Simulation summary

When the reaction O-H* + O-Ta(NMe2)4* → (O)2Ta(NMe2)3* + HNMe2 (later ligand exchange; following O-H* + Ta(NMe2)5 → O-Ta(NMe2)4* + HNMe2; the grafted Ta is bonded to one O of the surface) on α-cristobalite SiO₂(101) with a single-silanol surface concentration of 4.9 × 10¹⁴ cm⁻² (lateral cell size 1.63 nm²) is calculated with r2SCAN+rVV10, the pre-reaction HOMO level of the slab relative to E_vac is -5.08 eV, the energy of the slab's lowest unoccupied state relative to the vacuum level before reaction is -1.26 eV, the E_HOMO − E_vac of the slab after the reaction step with any gaseous product removed is -5.09 eV and the post-reaction slab LUMO (vs. vacuum, any volatile product removed) is -1.86 eV.